Simulation summary

AlAsSiS [No. 156]
functional: HSE06+D3(BJ)
calculated smallest valence-to-conduction band gap at the same k-point: 2.748 eV